Simulation summary

r2SCAN on PBEsol geometries run on Al3Zr (space group I4/mmm), randomly placed interstitial F atoms, D023 structure, 5.8 per 100 lattice sites finished: approximate percentage of the projected density of states at E_F on Zr atoms = 73 %, approximate percentage of the projected density of states at E_F on Al atoms = 25 %, approximate percentage of the projected density of states at E_F on F atoms = 2 %
r2SCAN on PBEsol geometries run on orthorhombic nickel monosilicide (space group Pnma, no. 62), randomly distributed substitutional F on Si sites, 12.0 per 100 lattice sites, or 24% of the Si sites (remark: the lattice partly rebuilt itself on relaxing; a cell changed shape, which a film might not allow; not fully relaxed) finished: approximate percentage of the projected density of states at E_F on Ni atoms = 85 %, approximate percentage of the projected density of states at E_F on Si atoms = 11 %, approximate percentage of the projected density of states at E_F on F atoms = 4 %
r2SCAN on PBEsol geometries run on cubic aluminum (space group Fm3̄m, no. 225), randomly distributed substitutional In on Al sites, 25.0 per 100 lattice sites (remark: a cell changed shape, which a film might not allow) finished: approximate percentage of the projected density of states at E_F on Al atoms = 48 %, approximate percentage of the projected density of states at E_F on In atoms = 52 %
r2SCAN on PBEsol geometries run on cubic rhodium metal (space group Fm3̄m, no. 225), randomly distributed substitutional V on Rh sites, 12.0 per 100 lattice sites finished: approximate percentage of the projected density of states at E_F on Rh atoms = 90 %, approximate percentage of the projected density of states at E_F on V atoms = 10 %
r2SCAN on PBEsol geometries run on cubic tungsten (space group Im3̄m, no. 229), randomly distributed substitutional Ta on W sites, 6.0 per 100 lattice sites finished: approximate percentage of the projected density of states at E_F on W atoms = 94 %, approximate percentage of the projected density of states at E_F on Ta atoms = 6 %
r2SCAN on PBEsol geometries run on cubic copper (space group Fm3̄m, no. 225), randomly distributed substitutional Pd on Cu sites, 25.0 per 100 lattice sites finished: approximate percentage of the projected density of states at E_F on Cu atoms = 58 %, approximate percentage of the projected density of states at E_F on Pd atoms = 42 %
r2SCAN on PBEsol geometries run on Ta (space group Im-3m), randomly placed Mo atoms on Ta sites, 6.0 per 100 lattice sites finished: approximate percentage of the projected density of states at E_F on Ta atoms = 96 %, approximate percentage of the projected density of states at E_F on Mo atoms = 4 %
r2SCAN on PBEsol geometries run on orthorhombic zirconium disilicide (space group Cmcm, no. 63), randomly distributed substitutional Si on Zr sites, 11.8 per 100 lattice sites, or 35% of the Zr sites (remark: the lattice partly rebuilt itself on relaxing; not fully relaxed) finished: approximate percentage of the projected density of states at E_F on Zr atoms = 47 %, approximate percentage of the projected density of states at E_F on Si atoms = 53 %
r2SCAN on PBEsol geometries run on cubic nickel monoaluminide (space group Pm3̄m, no. 221), randomly distributed substitutional Mo on Ni sites, 6.1 per 100 lattice sites, or 12% of the Ni sites finished: approximate percentage of the projected density of states at E_F on Ni atoms = 73 %, approximate percentage of the projected density of states at E_F on Al atoms = 7 %, approximate percentage of the projected density of states at E_F on Mo atoms = 20 %